Q: What does MACE-MPA-0 (machine-learned potential) give for tetragonal Yb₃LuCo₈ (P4̄m2, #115)?
A: The mean atomic volume is 14.9 Å^3/atom.

Q: What does PBEsol give for cubic Ba₂AlNbO₆ (Fm3̄m, #225) (remark: without LO-TO splitting)?
A: The top zone-centre optical mode is 760 1/cm.

Q: What does r2SCAN give for Na3In2GaO6 (P-31m) (+2% uniaxial strain along [0001], other dimensions held)?
A: The strain energy is 3.249 meV atom⁻¹ and the uniaxial stress (tension positive) is 4.285 GPa.

Q: What does r2SCAN+rVV10 give for trigonal HfZrSe₃Te (P3m1, #156) (+2% equibiaxial strain in (0001))?
A: The mean atomic volume is 27.6 Å^3/atom.

Q: What does r2SCAN+rVV10 give for rhombohedral ordered SnSe₀.₇₅Te₀.₂₅ (R3̄m, #166)?
A: The mean atomic volume is 28.0 Å^3/atom.

Q: What does PET-OMat-S (machine-learned potential) give for CuAl2AsSe2 (I-4m2) (remark: without LO-TO splitting)?
A: The top zone-centre optical mode is 382 1/cm.

Q: What does r2SCAN give for cubic LiZrPtGa (F4̄3m, #216)?
A: The lattice constant a is 6.310 Å, the volumetric mass density is 9.598 g/cc, the mean nearest-neighbour (NN) spacing is 2.732 Å and the average nearest-neighbor distance around Pt (CN = 8) is 2.732 Å.

Q: What does PBEsol give for Cd2SSe (P-4m2) (+4.5% biaxial strain in the (110) plane, other dimensions held)?
A: The calculated minimum direct band gap is 0.401 eV.

Q: What does LDA give for trigonal Ta₃Ti₂CN₄ (P3m1, #156) (remark: doubtful)?
A: The E_f is -1.39 eV per atom.

Task: estimate the PBEsol result for triclinic LaY₅Sc₂O₁₂ (P1, #1).
Answer: calculated VBM–CBM gap 4.36 eV

Q: What does MACE-MPA-0 (machine-learned potential) give for Ti4Rh (R-3m)?
A: The mean atomic volume is 16.0 Å^3/atom.

Q: What does LDA give for In2PbF4 (I4/mmm)?
A: The bulk modulus K is 41 GPa.

Task: estimate the HSE06 result for tetragonal BaSr₂AlO (P4/mmm, #123) (in the unit cell of BaSr₂InO).
Answer: DOS within ~0.2 eV of EF 0.754 states/eV per atom

Q: What does SevenNet-l3i5 (machine-learned potential) give for Co2NbSi2 (I4/mmm) (+1.6% biaxial strain in the (100) plane)?
A: The mean atomic volume is 12.8 Å^3/atom.

Task: estimate the MACE-MPA-0 (machine-learned potential) result for orthorhombic Sc₂TiS₄ (Cmmm, #65).
Answer: lowest Γ-point phonon frequency excluding acoustic modes (imaginary reported as negative) 91.82 1/cm

Q: What does HSE06 give for PdInSn (F-43m)?
A: The E_f is -0.52 eV per atom.